{"formula": "wurtzite GaN co-doped with Zn (4.17% of cation sites) and Zr (4.17% of cation sites)", "case": "stress-free, one quasi-random Ga44Zn2Zr2N48 cell", "xc": "DFT-PBEsol", "remark": "not checked against measurements", "lattice parameter a [angstrom]": 3.203, "lattice constant c [angstrom]": 5.199}
{"formula": "gas-phase reaction AsH3 → AsH2 + H", "xc": "a collision-limit estimate on r²SCAN-D4//PBE0-D3(BJ)", "remark": "not checked against measurements", "log₁₀ of the upper-bound high-pressure-limit rate coefficient in s⁻¹ at 200 °C": -16.7, "log₁₀ of the upper-bound high-pressure-limit rate coefficient in s⁻¹ at 300 °C": -10.8, "log₁₀ of the upper-bound high-pressure-limit rate coefficient in s⁻¹ at 400 °C": -6.7}
{"formula": "freestanding anatase-phase (I41/amd) TiO2 nanosheet with (001) faces and 6 cation layers", "case": "2×2 cell, with 2 × (O added as a peroxide) on each face per 57 Å² cell", "xc": "r²SCAN+rVV10", "remark": "not checked against measurements", "surface energy σ (mean of both faces, relative to the crystal and free O2 at 0 K) [J/m²]": 1.37, "ΔE_rxn for bare film + O2 → surface peroxide, per O added (negative if exothermic) [eV]": 0.014, "vacuum-level difference ΔE_vac between the two sides (absolute value) [eV]": 0.01, "ionisation energy minus that of the adsorbate-free film (taken from the bulk valence band edge, mean of both sides) [eV]": 0.63}
{"formula": "CH3CHNCH3 adsorbate on IrSi(011) with Si termination, indexed with axes b < a < c", "xc": "detailed balance with unit sticking on optB88-vdW//rev-vdW-DF2", "remark": "the same calculation in rev-vdW-DF2 missed its lab check on binding energies", "common logarithm of the desorption rate coefficient k_des in s⁻¹ at 200 °C": 0.1, "common logarithm of the desorption rate coefficient k_des in s⁻¹ at 300 °C": 3.0, "common logarithm of the desorption rate coefficient k_des in s⁻¹ at 400 °C": 5.1}
{"formula": "the CsCl-type IrAl(110) / 4 atomic planes of bcc Ta(110) / CsCl-type IrAl(110) junction", "case": "listed from the bottom up, matched at 4:6:4 surface cells, strained by up to 3.1%, each crystal's close-packed rows turned from the last one's by 16° then 16°", "xc": "RPBE", "remark": "the same calculation in r2SCAN missed its lab check; an idealized interface", "adhesion energy Wad between the Ta film and the top IrAl [J/m²]": 3.61}
{"formula": "the aqueous conversion of [Zn(C6H4N3)(H2O)5]⁺ (octahedral, singlet, ligand bound by 1 ring N) to [Zn(C6H5N3)(OH)(H2O)3]⁺ (trigonal bipyramidal, singlet, ligand bound by 1 ring N, protonated at ring N)", "case": "balanced by liquid water; ligand, in any protonation state: benzotriazole", "xc": "LC-ωPBE-D3(BJ)/SMD//B3LYP-D4 with no outer waters", "remark": "not checked against measurements", "standard-state Gibbs free energy change (25 °C) [kJ mol⁻¹]": 2.6}
{"formula": "non-crystalline SiO2 carrying 4.1 OH per nm² of surface", "case": "O atom (in C2H6HfO2; bonded to C and Hf; accepting an H bond from O; one of 2 alike) of the adsorbed product of the step O-H* + O-Hf(OMe)3* → (O)2Hf(OMe)2* + MeOH (earlier: Hf(OMe)4 monomer binds at O-H and loses OMe as MeOH), coverage 0.69 per nm²", "xc": "r²SCAN on r²SCAN+rVV10 geometries", "remark": "one small patch, and a learned potential made the glass; the surface is metastable, as it has a lower form; the product may have lower forms", "Q_Bader of O (ground state) [e]": -1.24, "Bader charge of O with the core hole (hole charge included) [e]": -0.71, "adsorbate Bader electron gain in the core-hole state (overstates charge transfer)": 0.19}
{"formula": "HCl on am-InGaZnO4 with a surface OH concentration of 6.9×10¹⁴ cm⁻²", "case": "coverage 0.86 per nm², intact", "xc": "HSE06-D3//r²SCAN+rVV10", "remark": "not checked against measurements; one small patch, and a learned potential made the glass; the surface is metastable, as it has a lower form; at best metastable, as a reacted form is lower in r2SCAN+rVV10", "Ead (negative values indicate attraction to the surface) [eV]": -0.28}
{"formula": "perovskite modification of SrSnO3", "case": "(001) film at -3% biaxial strain, space group I4/mcm", "xc": "r²SCAN+rVV10", "remark": "not checked against measurements", "VBM O fraction": 0.93, "fractional contribution of tin to the conduction band edge": 0.52, "fractional contribution of oxygen to the conduction band edge": 0.44}
{"formula": "amorphous Al2O3/amorphous InGaZn4O7 heterostructure", "case": "Zn atom (bonded to 3 O at 1.86 to 1.92 Å; 1.8 Å from the defect's centre; at the interface) at an O vacancy with added 2 H (charge +4; 0.3 Å into the amorphous InGaZn4O7 from the interface) in a stack", "xc": "r²SCAN ΔSCF on HSE06 geometries", "remark": "atoms' shifts narrowly missed their lab check; one small model of the interface; includes a wider rearrangement of the stack; atoms move off their sites; the passivant doesn't stay bonded at the defect", "ΔBE (Zn 2p, same atom, with defect minus without) [eV]": 1.48}
{"formula": "elementary step CH2CHC* + * → CHCHC* + H* on Ru(0001)", "xc": "harmonic transition-state theory on r²SCAN+rVV10//rev-vdW-DF2", "remark": "the same calculation in rev-vdW-DF2 missed its lab check on barriers", "log10 k_fwd (s⁻¹) at 200 °C": 10.7, "log10 k_fwd (s⁻¹) at 300 °C": 11.1, "log10 k_fwd (s⁻¹) at 400 °C": 11.4, "base-10 logarithm of the per-site reverse rate constant in s⁻¹ at 300 °C and unit coverages": 7.9}
{"formula": "second intermediate in the aqueous cleavage of the B-N bond of B(OH)2-NHSiH3 (a cluster model of SiBN) by acid hydrolysis with H3O⁺", "case": "3 further explicit waters, etchant at 1 mol/L, associative path; at this point: adduct", "xc": "ωB97M-V/SMD//B3LYP-D4", "WBI of the B–N bond to the leaving group": 0.60, "intrinsic atomic orbital partial charge on the central boron atom [e]": 0.87, "IAO atomic charge on the departing N atom [e]": -0.84}
{"formula": "the gas-phase reaction Pt(MeCp)Me3 + HF → PtMe3F + MeCpH", "xc": "r²SCAN-D4//PBE0-D3(BJ)", "remark": "not checked against measurements", "reaction enthalpy at 298 K [kJ mol⁻¹]": 108.7}
{"formula": "c-Si", "case": "interstitial Sc atom, charge +2, spin 1/2, about C3v symmetry, nucleus: Sc with 10 Si at 2.49 to 2.83 Å, part of the defect and with the most spin", "xc": "r²SCAN on HSE06 geometries", "net spin within the atom's Voronoi cell [electrons]": 0.307}
{"formula": "amorphous indium gallium zinc oxide with an atomic ratio of In:Ga:Zn = 1:1:4", "case": "O atom (bonded to 1 In and 3 Zn; 3.53 Å from the defect) at interstitial H (charge -1; as H on metal; nearest metals Zn at 1.7 Å, In at 2.0 Å, Zn at 2.4 Å, Zn at 3.1 Å and Ga at 3.3 Å)", "xc": "DFT-r2SCAN", "remark": "such values missed their lab check; a learned potential made the glass; usually not the lowest form at this charge", "¹⁷O QCC (C_Q) [MHz]": 1.80, "EFG asymmetry parameter η": 0.71}
{"formula": "bare Cu(111)", "case": "reaction MoO2Cl2 → MoO2Cl* + Cl* at a full inhibitor layer of acetylacetone (enol) (bound by Hacac → C5H7O2* + ½ H2; 2.7 per nm²), 1.48 nm² cell", "xc": "optB88-vdW//r²SCAN+rVV10", "remark": "not checked against measurements; from a constrained structure, not a true saddle; the inhibitors move aside, over an unknown barrier; the top may be a constrained point on the way into the layer", "ΔETS (vs. separated reactants) [eV]": -0.62, "change in transition-state energy due to the inhibitor (inhibited − uninhibited, most favorable site on each) [eV]": 0.17}